Compound, Space group, Case, Functional, Remark, Result
a-Si3N4 with 4.3 NH2/nm² and 4.3 NH/nm², -, "reaction N-H* + RuO4 → N-RuO3(OH)*, supercell area of 1.16 nm²", optB88-vdW//r2SCAN+rVV10, r2SCAN+rVV10 missed its lab check on barriers; a lower path may exist; a spin crossing wasn't calculated; an electron probably moves on adsorption; its edge-sharing tetrahedra may be unusually reactive; its electronic state is in doubt; one patch of a glass that a learned potential made; the slab has a lower form, Ea from the adsorbed state 1.22 eV
amorphous InGaZnO_x (In/Ga/Zn molar ratio 2/3/1), -, "O atom (bonded to 1 In, 1 Ga and 2 Zn; 3.52 Å from the defect) at interstitial H (charge +1; as a hydroxyl; nearest metals Ga at 2.4 Å, Ga at 2.5 Å, Ga at 2.8 Å, Ga at 2.8 Å and In at 3.2 Å)", r2SCAN, "not checked against measurements; a learned potential made the glass; without the cell's charged background, about 0.2 eV higher per unit of positive charge; with the core hole its sign may differ", "initial-state contribution to the O 1s binding energy shift from the average over O atoms in the defect-free film 0.64 eV; O 1s BE shift (initial state only, same atom, defective minus pristine) 0.44 eV"
gas-phase reaction LiH → Li + H, -, -, CCSD(T)//PBE0-D3(BJ), not checked against measurements, BDE at 298 K 238.1 kJ/mol
pristine monoclinic HfO2(-111) slab after adding 6.9 HCl per nm² as adsorbate, -, "removal of one surface atom as HfCl4(g), cell area 1.31 nm²", r2SCAN+rVV10, "not checked against measurements; a rebuilt layer, which a real surface needn't reach; an upper bound", "removal energy of the most easily removed site found, with surface species providing any ligands 4.86 eV"
the reaction MoCp(NO)* → Mo(Cp)* + NO* on Mo(321), -, -, harmonic transition-state theory on rev-vdW-DF2, "this method missed its lab check on barriers; a lower path, on which other bonds change too, may exist", "log10 of the forward rate constant in s⁻¹ at 200 °C 4.7; log10 of the forward rate constant in s⁻¹ at 300 °C 6.4; log10 of the forward rate constant in s⁻¹ at 400 °C 7.5; log10(k_rev/s⁻¹) at 300 °C, per site at unit coverages 7.2"
reaction Rh(acac)(CO)2* + H* → Rh(CO)2* + Hacac* on Rh(111), -, "Hacac: acetylacetone (enol), acac: acetylacetonate", harmonic transition-state theory on optB88-vdW//rev-vdW-DF2, "the same calculation in rev-vdW-DF2 missed its lab check on barriers; the saddle is only one stage's, and another may be higher; DFT didn't follow the whole path", "log10(kf/s⁻¹) at 200 °C, per site at unit coverages -1.5; log10(kf/s⁻¹) at 300 °C, per site at unit coverages 1.1; log10(kf/s⁻¹) at 400 °C, per site at unit coverages 3.0; log10(k_rev/s⁻¹) at 300 °C, per site at unit coverages 6.9"
amorphous In3GaZn2O8 capped with amorphous Al2O3, -, Zn atom (bonded to 4 O at 1.92 to 2.09 Å; 2.3 Å from the defect's centre; 1.9 Å into the amorphous In3GaZn2O8 from the interface) at an O vacancy with added 2 H (charge +3; spin moment 1 μB; 1.9 Å into the amorphous In3GaZn2O8 from the interface) in a stack, r2SCAN ΔSCF on HSE06 geometries, atoms' shifts narrowly missed their lab check; one small model of the interface; the mean of any spin-split line; includes a wider rearrangement of the stack; the passivant doesn't stay bonded at the defect, XPS binding-energy shift of Zn 2p from the same atom's defect-free value 0.91 eV
bare Ru(0001) slab, -, "reaction [C5H9O2]* + Ru(tmm)(CO)3 → [C5H9O2]Ru(tmm)(CO)2* + CO (Ru(tmm)(CO)3 = tricarbonyl(trimethylenemethane)ruthenium) at a full inhibitor layer of pivalic acid (bound by tBuCOOH → C5H9O2* + ½ H2; 3.8 per nm²), supercell area of 1.57 nm²", rev-vdW-DF2//r2SCAN+rVV10, "not checked against measurements; from a constrained structure, not a true saddle", ETS relative to the separated reactants 3.11 eV; Ea from the adsorbed state 3.61 eV
magnesium oxide (MgO), Fm-3m, "Mg vacancy (V_Mg), charge +2, spin 2, about D4h symmetry, nucleus: Mg with 6 O at 2.07 to 2.14 Å, 2.14 Å from the atom with the most spin, mean of 8 alike", DD-PBE0 on HSE06 geometries, "HSE06, which gave the structure, may spread the hole too far", ²⁵Mg quadrupolar coupling constant CQ 3.19 MHz; local spin population from Voronoi analysis -0.007 electrons
OH-terminated amorphous SiO2 (4.1 OH nm⁻²), -, "reaction O-H* + HfCp(NMe2)3 → O-Hf(C5H5)(NMe2)2* + HNMe2 (HfCp(NMe2)3 = (cyclopentadienyl)tris(dimethylamido)hafnium) at a full inhibitor layer of butyl(dimethylamino)dimethylsilane (bound by SiMe2(nBu)(NMe2) + H* → SiC6H15* + C2H7N; 2.1 per nm²), supercell area of 1.45 nm²", HSE06-D3(BJ)//r2SCAN+rVV10, not checked against measurements; a spectator ligand has slipped on or left its metal; one patch of a glass that a learned potential made; the slab has a lower form, "reaction energy before product desorption, relative to the separated reactants 0.02 eV"
gaseous Ga(NEt2)3, -, name: tris(diethylamido)gallium, ωB97M-V//ωB97X-D3(BJ), -, r.m.s. radius of the attached electron's orbital in the geometry-optimised anion 2.2 angstrom
bare W(110), -, "reaction Hf(OtBu)4 → C16H35HfO4* + H* (by C-H scission; Hf(OtBu)4 = tetrakis(tert-butoxo)hafnium) at a full inhibitor layer of ethanol (bound by EtOH → C2H5O* + ½ H2; 6.7 per nm²), 1.48 nm² cell, gas at 10 Pa", transition-state theory on rev-vdW-DF2//r2SCAN+rVV10, not checked against measurements; an unconfirmed saddle; with estimated vibrations, "activation energy for reaction out of the adsorbed state from the Arrhenius equation at 250 °C 2.60 eV; common logarithm of the forward reaction rate coefficient (per second, from the adsorbed state) at 250 °C -15.3; log10 of the reactive sticking coefficient at 250 °C -30.6"
SrTiO3 with the perovskite structure, -, "(111) film at +1% biaxial strain, space group P1, pseudocubic axes a ≤ b ≤ c, single domain at 0 K and fixed strain", PBEsol, "the same calculation in r2SCAN+rVV10 missed its lab check; a very soft mode makes the permittivity uncertain normal to the film; functionals disagree over twofold along one direction; functionals disagree on how polar it is; the cell is polar, so this may be a frozen ferroelectric's response; omits the quantum motion that keeps real SrTiO3 non-polar", lowest principal value of the static dielectric constant κ 118; middle eigenvalue of the static dielectric tensor 175; highest principal value of the static permittivity tensor 448
dissociation of adsorbed SiF3CH3 into adsorbed CH3 and SiF3 on the Si-terminated NbSi2(10-12) surface, -, -, optB88-vdW//rev-vdW-DF2, not checked against measurements, reaction energy for separately adsorbed reactants and products -0.23 eV
second transition state in the aqueous cleavage of the Si-O bond of Si(OSiH3)(OH)2-OSiH3 (a cluster model of SiO2) by water (helped by NH4⁺), -, "3 further explicit waters, etchant at 1 mol/L, associative path; at this point: H transfer", B3LYP-D4/C-PCM, -, silicon–oxygen separation along the bond to the leaving group 1.749 angstrom; magnitude of the imaginary vibrational frequency 457 cm⁻¹
Ga-Zn-O in the amorphous phase (Ga:Zn at. ratio 1:1), -, "O atom (bonded to 2 Ga; 2.79 Å from the defect) at an O vacancy (charge 0; the missing O was bonded to 1 Ga and 3 Zn; nearest metals Zn at 1.5 Å, Ga at 1.7 Å, Zn at 1.8 Å, Zn at 2.5 Å and Ga at 3.3 Å)", HSE06 on r2SCAN geometries, such values missed their lab check; a learned potential made the glass, nuclear quadrupole coupling constant C_Q of ¹⁷O -4.94 MHz